Ni2CoSi6 (space group No. 71), -1.5% uniaxial strain along [100] by PBEsol -> longest distance from Co to its first shell of neighbours 2.296 Å, mean transverse strain 0.444 %
monoclinic CoGe (space group No. 12), +1.6% biaxial strain in the (001) plane by LDA -> longest distance from Co to its first shell of neighbours 2.675 Å, strain normal to the (001) plane -0.982 %
NiCo2 (space group No. 8), +1% uniaxial strain along [001] by r2SCAN -> longest distance from Co to its first shell of neighbours 2.488 Å, mean transverse strain -0.273 %
Al4Co2MoW (space group No. 25), -1% biaxial strain in the (001) plane by PBE (remark: not the ground state) -> longest distance from Co to its first shell of neighbours 2.957 Å, strain normal to the (001) plane 0.929 %
Al8Co2MgCa (space group No. 65), +2% biaxial strain in the (001) plane by PBE -> longest distance from Co to its first shell of neighbours 2.537 Å, strain normal to the (001) plane -2.125 %
arsenopyrite-type CoSb2, +1.2% uniaxial strain along [100] by PBEsol -> longest distance from Co to its first shell of neighbours 2.573 Å, mean transverse strain -0.342 %
Co2Ge (space group No. 62), +1% biaxial strain in the (010) plane by PBEsol -> longest distance from Co to its first shell of neighbours 2.773 Å, strain normal to the (010) plane -0.920 %
CoNi3Si8 (space group Pmmm) by PBE -> longest distance from Co to its first shell of neighbours 2.333 Å
NiCo6Ru (space group No. 6), -0.75% uniaxial strain along [001] by PBEsol -> longest distance from Co to its first shell of neighbours 2.529 Å, mean transverse strain 0.160 %
CoNiGeSi (space group P21), -1.2% uniaxial strain along [100] by PBE -> longest distance from Co to its first shell of neighbours 2.904 Å, mean transverse strain 0.421 %
AlCu2Co2 (space group No. 44) by PBEsol -> longest distance from Co to its first shell of neighbours 2.723 Å
Fe2CoPd (space group Pmmm), -0.5% biaxial strain in the (010) plane by PBEsol -> longest distance from Co to its first shell of neighbours 2.920 Å, strain normal to the (010) plane 0.826 %
CoRu3 (space group No. 44), -1.5% uniaxial strain along [010] by PBEsol -> longest distance from Co to its first shell of neighbours 2.681 Å, mean transverse strain 0.411 %
CoIrRu (space group No. 44), -0.8% uniaxial strain along [001] by PBE -> longest distance from Co to its first shell of neighbours 2.677 Å, mean transverse strain 0.193 %
Sn2NiCo2S2 (space group No. 12), -0.75% biaxial strain in the (001) plane by PBE -> longest distance from Co to its first shell of neighbours 2.178 Å, strain normal to the (001) plane 0.645 %
Na2CoSnO4 (space group C2/m), -1% biaxial strain in the (001) plane by r2SCAN -> longest distance from Co to its first shell of neighbours 2.232 Å, strain normal to the (001) plane 0.637 %
CoPdSi2 (space group P21), -1.2% uniaxial strain along [100] by PBEsol -> longest distance from Co to its first shell of neighbours 2.874 Å, mean transverse strain 0.470 %
Ni5Co3Si8 (space group No. 6), -1% uniaxial strain along [001] by PBE -> longest distance from Co to its first shell of neighbours 2.732 Å, mean transverse strain 0.498 %
CoPtPdMn (space group Pmmm), -0.8% uniaxial strain along [010] by PBE -> longest distance from Co to its first shell of neighbours 2.718 Å, mean transverse strain 0.296 %
CuAg2Co (space group No. 25), at 9 GPa by PBEsol -> longest distance from Co to its first shell of neighbours 2.731 Å, change in volume -5.271 %
Co3Pd (space group C2/m), +0.75% biaxial strain in the (001) plane by PBEsol -> longest distance from Co to its first shell of neighbours 2.737 Å
Fe3CoB4 (space group Pm), -0.75% biaxial strain in the (001) plane by PBE -> longest distance from Co to its first shell of neighbours 2.137 Å, strain normal to the (001) plane 0.871 %
Ni3CoGe2Si2 (space group No. 6), -1.5% uniaxial strain along [010] by PBEsol -> longest distance from Co to its first shell of neighbours 2.819 Å, mean transverse strain 0.679 %
NiCo2VSi2 (space group No. 26), +0.8% biaxial strain in the (001) plane by PBE -> longest distance from Co to its first shell of neighbours 2.287 Å, strain normal to the (001) plane -0.899 %